{"formula": "LiPO3", "sg": "Ama2", "xc": "r2SCAN+rVV10", "lowest optical vibration at Γ [cm⁻¹]": -32, "highest vibration at Γ, with the longitudinal shift [cm⁻¹]": 1343}
{"formula": "Au₃Rb₂Tl", "sg": "Pmma, No. 51", "xc": "r2SCAN", "share of sunlight that a flat surface absorbs [%]": 48, "plasmonic quality −ε1/ε2 at 633 nm": 0.14, "reflectance at 633 nm [%]": 56, "transmittance of daylight through a film 10 nm thick [%]": 28, "contrast of the reflectance between polarisations at 633 nm [points]": 14, "ratio of the second-greatest to the greatest of the three principal plasma energies": 0.67}
{"formula": "Ir₂Np", "sg": "Fd-3m, No. 227", "xc": "r2SCAN", "magnetic moment [μB per atom]": 1.19}
{"formula": "Cs₂F₆Hf", "sg": "P-3m1, No. 164", "case": "gap: HSE06, wavelength: 589, thickness: 500", "xc": "r2SCAN with independent particles and HSE06's gap, where absorption reaches 1 per μm", "photon energy at which absorption reaches 1 per μm [eV]": 9.75}